First-principles data

With AM05, we obtain for Br1 Cl3 Pb1 Sr1 in No. 25 (remark: doubtful: the cell and its end members may not have kept one structure) an energy of mixing from SrPbCl4 and SrPbBr4 in the P4/mmm structure of 8.307 meV/atom.